Computed values

| formula | space group | system | functional | computed band gap [eV] | observed |
|---|---|---|---|---|---|
| Pt2Pd8Bi(100) surface | C2/m, no. 12 | 6.9 Å slab | LDA | 0.00 | - |
| Cr2AlC(11-20) surface | R3m, no. 160 | 4.2 Å slab | PBEsol+DMFT | 0.00 | bulk Cr2AlC (MAX phase, P63/mmc): band gap 0 eV (a metal, no gap) |
| PdNb2Te6 | C2/m | - | HSE06 | 0.00 | - |
| MgScZr2(110) surface | Pmm2, no. 25 | 5.1 Å slab | r2SCAN | 0.00 | - |